DFT results

- MgHf4N5, (001) film, about 9 Å thick ({100} on the underlying cubic axes), with Ca for the outermost Mg: PBEsol density of states within about 0.2 eV of the Fermi level 0.188 states/eV per atom
- La8SnSb3Te4 (R-3m), neutral Te vacancy (site 1 of 2), 32-atom cell: r2SCAN+D3(BJ)-ATM density of states within about 0.4 eV of the Fermi level 0.482 states/eV per atom